formula	symmetry	case	method	remark	isotropic hyperfine parameter a(⁶⁹Ga) [MHz]	b(⁶⁹Ga) (axial hf term, A∥ = a + 2b) [MHz]
wurtzite gallium nitride	P63mc	gallium–nitrogen divacancy (V_Ga–V_N), charge +3, spin 3/2, about Cs symmetry, nucleus: Ga with 4 N at 1.93 to 1.94 Å, 1.94 Å from the atom with the most spin, mean of 2 alike, the lower in isotropic coupling's size of 2 such	HSE06	a state with opposed spins is lower; the ground state is unsure; the isotropic part lacks core polarization	-33.1	1.24